Simulation summary

According to CCSD(T)//ωB97X-D3(BJ), the reaction SiH(CF3)(g) + e⁻ → Si(CF3)⁻(g) + H(g) (remark: not checked against measurements) has a thermochemical threshold Eth(0 K) of 1.38 eV.
According to r²SCAN on r²SCAN+rVV10 geometries, the adsorbed product of the step Hf(NMe2)4 → Hf(NMe2)3* + NMe2* on bare AlN(10-10) (coverage 1.08 per nm²) (remark: the product may have lower forms) has an adsorption-induced vacuum level shift ΔE_vac (relative to the surface without adsorbate) of -1.08 eV.